DFT results

## dehydrated surface of amorphous SiO2 bearing strained, exposed Si centers and 1.4 free OH groups per square nanometer, (dimethylamino)trimethylsilane adsorbed, 1.45 nm² slab cell, gas phase at 10 Pa
transition-state theory on rev-vdW-DF2//r²SCAN+rVV10 results
remark: not checked against measurements; one patch of a glass that a learned potential made; the slab has a lower form
log10(θ) at adsorption-desorption equilibrium for the intact molecule, 250 °C, reactions ignored: -0.7